DFT results

Task: estimate the r2SCAN+rVV10 result for the band of the C-H stretch of CH3 bonded to N (the 3rd highest in wavenumber of 3 such; one mode per cell) at the reacting site after the step N-H* + Hf(NMe2)4 → N-Hf(NMe2)3* + HNMe2 on saturated AlN(10-10) with one Al–NH2 bond per topmost Al and one N–H bond per topmost N (in-plane cell area of 0.9 nm²) (remark: noisy force constants; the product may have lower forms).
Answer: interatomic force constant along the bond axis, from the Cartesian Hessian 25.7 eV/Å²